compound; symmetry; case; method; remark; MLIP energy of adjacent coadsorbed NH3 fragments (MLIP-relaxed structures) [eV]
YZrGe; I4/mmm; (001)-oriented surface; PET-MAD, on structures that it relaxed and DFT didn't; on (001), nearest to Y; -0.92